Calculated properties

1. orthorhombic CuTi$_{3}$ [Immm]: PET-OMat-S (machine-learned potential) lowest optical phonon at the zone centre (negative if imaginary) 41.67 cm⁻¹
2. Na4CuI5 [Immm]: mTASK mean electron mass 1.05 electron masses